First-principles data

crystal & space group & case & functional & remark & result \\
\hline
ordered GeS0.4Se0.2Te0.4 & Cm & (010) slab, 4.0 Å thick film & r2SCAN & - & ionization potential 5.12 eV \\
ordered Hf0.6Zr0.4Se2 & - & 2D sheet & HSEsol & - & ionization potential 6.04 eV \\
BaCa2Br6 & P-31m & - & HSE06 & - & formation energy -2.34 eV/atom \\
Gd2O2Te & I4/mmm & (101) slab, 3.7 Å thick film & EV93 & - & ionization potential 2.97 eV \\
ilmenite-type ZnTiO3 & - & - & r2SCAN & - & volume 10.3 Å³/atom \\
ordered Sc2As0.5Sb0.5Bi & P2/m & Te_Sb defect, 1-in-4 replacement & r2SCAN & - & lattice constant a 7.152 Å; lattice constant b 4.115 Å; lattice constant c 7.189 Å; mean distance from the doped site to its 6 nearest neighbours 2.945 Å; change in volume per atom -0.007 % \\
YScSe2 & P4/mmm & neutral Se_Sc defect, 32 atoms per supercell & HSE06 & - & density of states within about 0.4 eV of the Fermi level 0.400 states/eV per atom \\
TiWAl6 & C2/m & - & PBEsol & - & density of states within about 0.4 eV of the Fermi level 0.300 states/eV per atom \\
Nb6VPd & I4/mmm & Pt substituting for Pd, 1 in 4 & PBEsol & - & density of states within about 0.4 eV of the Fermi level 1.000 states/eV per atom \\
Ag & - & (311)-oriented film, about 10 Å thick, with platinum in place of the outermost silver & HSE06 & - & work function 5.33 eV \\
MgY4In3 & I4/mmm & (100) slab, 13.1 Å thick film & r2SCAN & - & work function 3.76 eV \\
YbPdTl & P31m & Zr_Yb defect, 1-in-9 replacement & HSE06 & doubtful & density of states within about 0.4 eV of the Fermi level 0.452 states/eV per atom \\
ordered Ba0.5Sr0.5ZrO3 & I-42m & (100) slab, 11.6 Å thick film & TPSS & - & ionization potential 5.79 eV \\
Sr2CrN3 & P-1 & (001) slab, 18.1 Å thick film & PBEsol & - & ionization potential 3.36 eV \\
Y6ZnTe2 & P-62m & Se_Te defect, 1-in-6 replacement & BEEF-vdW & - & density of states within about 0.4 eV of the Fermi level 1.264 states/eV per atom \\
Zr4Ru & I4/m & neutral V_Ru defect, 25-atom cell, Ru-rich growth conditions & PET-OMat-S (machine-learned potential) & - & formation energy 2.05 eV \\